Computed values

formula; symmetry; system; theory; remark; result
Mg2Hf7O16; R-3, #148; -; SOGGA; -; theoretical smallest direct gap 3.539 eV
CdSc2O4; Fd-3m, #227; at p = 4 GPa; B1WC; -; theoretical smallest direct gap 4.320 eV
PbZrO3; R-3; -; DFT-HSE06; doubtful: it relaxed to a cell whose proportions differ from the given one's by over 8%; "theoretical smallest direct gap 4.874 eV; shear modulus (Hill average) 16.54 GPa; Young's modulus (Hill average) 41.00 GPa; elastic constant C11 147.2 GPa; elastic constant C12 52.63 GPa; elastic constant C13 6.42 GPa"
LiScSn2O6; R3, #146; -; N12-SX; -; theoretical smallest direct gap 4.611 eV
RbIBr; Cm, #8; using the CsIBr cell parameters; DFT-r2SCAN; -; theoretical smallest direct gap 1.935 eV
C10H10Cl2HgN6O2; P-1, #2; at p = 0.5 GPa; HSE06+D3; -; theoretical smallest direct gap 3.783 eV
C22H14N2O2S; C2/c, #15; +1.6% biaxial strain parallel to (100), zero out-of-plane strain; r2SCAN+D4; -; theoretical smallest direct gap 1.853 eV
In4AlP4Sb; Imm2, #44; -; DFT-r2SCAN; -; theoretical smallest direct gap 0.693 eV
Rb2CaMgSb2; P-4m2; -; DFT-r2SCAN; -; theoretical smallest direct gap 1.675 eV
SrBa2Te3; P-3m1, #164; using the SrPb2Te3 cell parameters; LDA (VWN); -; theoretical smallest direct gap 1.633 eV
CsRbOsO4; I-4, #82; -; WC; -; theoretical smallest direct gap 1.590 eV
In5GaP6; P3m1, #156; -; HSE06+D3(BJ); -; theoretical smallest direct gap 1.275 eV